{"compound": "Cu2CaBaSi2", "space_group": "P-3m1", "system": "(11-20) surface, 8.2 Å thick film", "method": "DFT (LDA)", "WF [eV]": 3.57}
{"compound": "Ni3B", "space_group": "Cmcm", "system": "(100) surface, 4.1 Å film", "method": "DFT-HSE06", "WF [eV]": 4.82}